Task: estimate the PBEsol result for a neutral Ar interstitial in AcMnOTe2 (C2/m) (30-atom cell) (remark: not the ground state).
Answer: mean density of states in a window of roughly ±0.4 eV centred on EF 0.378 states/eV per atom, spin polarization near EF -5.65 %, net spin magnetisation per cell 23.93 μB and max. atomic spin moment ms 3.815 μB